Simulation summary

Within r2SCAN+rVV10, a P atom (bonded to 3 H, and to Hf of the surface) of intact adsorbed PH3 on amorphous HfO2 with 6.7 F per nm² (coverage 0.84 per nm²) (remark: one small patch, and a learned potential made the glass; the surface is metastable, as it has a lower form; a bond of the surface opens) is found to have a phosphorus–hydrogen bond length of 1.41 Å, a phosphorus–hafnium bond distance to the surface of 2.83 Å and a height along the surface normal, measured from the adsorbate-free slab's topmost heavy atom of 0.0 Å.